Simulation summary

Within a dielectric-dependent hybrid with spin–orbit coupling, the β-Ga2O3/β-Al0.5In0.25Ga1.25O3 interface on a (010) β-Al0.5In0.25Ga1.25O3 substrate is found to have a barrier height for electrons going from β-Ga2O3 to β-Al0.5In0.25Ga1.25O3 of 0.234 eV, a calculated energy gap of β-Ga2O3 of 4.993 eV and a calculated energy gap of β-Al0.5In0.25Ga1.25O3 of 5.135 eV. I41/amd YSi2(001) on F-43m NbRuSb(100) was studied in r2SCAN+rVV10 (remark: this method failed a lab check: work of separation), where its ideal work of separation (W_sep) equals 2.68 J/m^2. Within r2SCAN+rVV10, Ti3AlN (111)/Ba5Ta4O15 (0001) is found to have a d_min (film–substrate) of 1.97 Å and an interface dipole Δ of 2.78 eV. VGe2 on InAlAs2(001) was studied in r2SCAN with HSE06 band edges (remark: this method failed its lab check), where its n-SBH equals 0.52 eV and its p-SBH equals 0.84 eV.